tetragonal Ba2PbInTi2Nb2O12 (P-4m2, tetragonal)
functional: DFT-r2SCAN
ΔEf: -2.8 eV/atom

Be2PoTe (P3m1)
functional: r2SCAN+rVV10
crystal density: 6.22 g cm⁻³
energy above the lowest-energy combination of other phases: 13 meV atom⁻¹
atomization energy per atom: 3.46 eV/atom

tetragonal ZnGa2GeN4 (I-4, tetragonal), temperature: 300
functional: Boltzmann equation in PET-MAD, on a structure that the potential relaxed and DFT didn't
average lattice thermal conductivity at room temperature from the Boltzmann transport equation with a machine-learned potential: 85.56 W/m·K
largest principal value of the lattice thermal conductivity tensor at room temperature (machine learning interatomic potential, phonon BTE): 86.48 W/m·K
κL along the lowest-κ direction at room temperature (MLIP, BTE): 83.73 W/m·K
max/min LTC anisotropy at room temperature (MLIP-BTE): 1.03
κL,avg (300 K, isotopically pure, BTE, MLIP): 96.58 W/m·K
phonon ⟨Γ/ω⟩ at room temperature (MLIP, BTE): 0.33 %

Fe4AlGe (C2/m)
functional: DFT-r2SCAN
site magnetic moment (max.): 2.62 μ_B
volume magnetization μ0M: 1.57 T
absolute value of the spin polarization at EF: 30 %
energy by which FM order is favored over the best competing order: 88 meV per magnetic atom

V2Mo2O11 (C2)
functional: r2SCAN+U
magnetic moment: 0.0 μB per atom

rhombohedral SiSF8 (R3m, rhombohedral), (10-14)-oriented surface
functional: r2SCAN+rVV10
remark: may be polar
surface energy γ: 0.3 J m-2

orthorhombic Ca3Pd (Pnma, orthorhombic), (011)-oriented surface
functional: DFT-r2SCAN
electron work function: 2.6 eV

trigonal LuMg2N2 (P-3m1, trigonal)
functional: r2SCAN+rVV10
crystal density: 5.67 g cm⁻³
energy above the lowest-energy combination of other phases: 130 meV atom⁻¹
atomization energy per atom: 4.78 eV/atom
Fermi-level density of states: 0.13 per eV per atom